Computed values

With rev-vdW-DF2, we obtain for the surface dissociation step CH3CH(CH3)NC(CH)NCH(CH3)CH3* + * → CH3CH(CH3)NC(C)NCH(CH3)CH3* + H* on Co/Si-terminated CoSi2(110) a length of the breaking C-H bond in the transition state of 1.72 Å, a ν‡ (magnitude of the imaginary frequency, fixed slab) of 703 1/cm, a q_ads(TS), net Bader charge of -2.44 e and a ZPVE correction to the forward barrier height of -0.10 eV.
Calculations on loss of one H atom from adsorbed CH3CH2CH2CH2 to the surface, forming CH3CH2CH2CH* and H*, on Al-terminated Ni2Al3(10-11) with rev-vdW-DF2 yield a length of the breaking C-H bond in the transition state of 1.69 Å, a ν‡ (magnitude of the imaginary frequency, fixed slab) of 1205 1/cm, a q_ads(TS), net Bader charge of -1.52 e and a ZPVE correction to the forward barrier height of -0.16 eV.
Calculations on the reaction Mo(C6H6)2* → Mo(cyclo[CCHCHCHCHCH])(C6H6)* + H* on Si-terminated tetragonal MoSi2(112) precovered with 4.8 CH3 per nm² (periodic surface cell of 1.65 square nanometres) with rev-vdW-DF2 (remark: the barrier may be too high, as the path starts above the reactants' lowest state; the barrier may be too low, as DFT didn't follow the whole path; DFT didn't follow the whole path) yield a length of the breaking C-H bond in the transition state of 1.42 Å, a ν‡ (magnitude of the imaginary frequency, fixed slab) of 507 1/cm, a q_ads(TS), net Bader charge of 0.00 e and a ZPVE correction to the forward barrier height of -0.12 eV.
With rev-vdW-DF2, we obtain for the reaction Ti(CH3)2Cp2* → Ti(cyclo[CCHCHCHCH])(CH3)2(Cp)* + H* on Si-terminated C54-TiSi2(111) precovered with 13.2 H per nm² (1.82 nm² cell) (remark: the layer has a lower arrangement that the search missed; the surface itself rearranges; counts from the reactant's rearranged layer; the top may be too high, as its layer is in a higher form than the reactant's; the search may have missed a lower arrangement of the layer; may include a further rebuilding of the surface) a length of the breaking C-H bond in the transition state of 1.57 Å, a ν‡ (magnitude of the imaginary frequency, fixed slab) of 1258 1/cm, a q_ads(TS), net Bader charge of -0.60 e and a ZPVE correction to the forward barrier height of -0.18 eV.
Calculations on the elementary step CH3CH2OH* → CH2CH2OH* + H* on C6H6-covered Mo(110) with 1.7 preadsorbed C6H6 per nm² (periodic surface cell of 1.75 square nanometres) with rev-vdW-DF2 yield a length of the breaking C-H bond in the transition state of 1.47 Å, a ν‡ (magnitude of the imaginary frequency, fixed slab) of 1079 1/cm, a q_ads(TS), net Bader charge of -0.45 e and a ZPVE correction to the forward barrier height of -0.16 eV.
Calculations on the dissociation of adsorbed HCOOH into COOH* and H* on Ru(0001) bearing 1.3 2,3-dimethyl-1,3-butadiene per nm² (1.59 nm² cell, dmbd: 2,3-dimethylbutadiene) with rev-vdW-DF2 yield a length of the breaking C-H bond in the transition state of 1.36 Å, a ν‡ (magnitude of the imaginary frequency, fixed slab) of 318 1/cm, a q_ads(TS), net Bader charge of -0.60 e and a ZPVE correction to the forward barrier height of -0.13 eV.
With rev-vdW-DF2, we obtain for the reaction cyclo[C(CC)CCHCHCH]* → cyclo[C(CC)CCCHCH]* + H* on Al/Ru-terminated RuAl(110) a length of the breaking C-H bond in the transition state of 1.58 Å, a ν‡ (magnitude of the imaginary frequency, fixed slab) of 923 1/cm, a q_ads(TS), net Bader charge of -2.03 e and a ZPVE correction to the forward barrier height of -0.17 eV.
With rev-vdW-DF2, we obtain for the reaction CH3CH(CH3)NCCH2* → CH3C(CH3)NCCH2* + H* on Al/Cu-terminated η2-CuAl(001) (axes b < c < a) a length of the breaking C-H bond in the transition state of 1.67 Å, a ν‡ (magnitude of the imaginary frequency, fixed slab) of 443 1/cm, a q_ads(TS), net Bader charge of -1.60 e and a ZPVE correction to the forward barrier height of -0.17 eV.